DFT results

Formula, Symmetry, Method, V/N [A^3/atom]
SnSi₂, "Cm, No. 8", PET-MAD-S 1.6 (machine-learned potential), 24.7